We ran binary-encounter-Bethe (BEB) theory on Hartree-Fock orbitals with an ωB97M-V threshold on gaseous SeCl(NHMe) (name: chloro(methylamido)selenium) (remark: not checked against measurements) and found that its peak total electron-impact ionisation cross-section is 12.1 Å² and its incident electron energy at maximum ionization cross section is 70 eV.
When gaseous CuCl(PH3) (name: chloro(phosphine)copper) is calculated with binary-encounter-Bethe (BEB) theory on Hartree-Fock orbitals with an ωB97M-V threshold (remark: not checked against measurements; Hartree-Fock's electronic state may differ from DFT's), the peak total electron-impact ionisation cross-section is 10.4 Å² and the incident electron energy at maximum ionization cross section is 80 eV.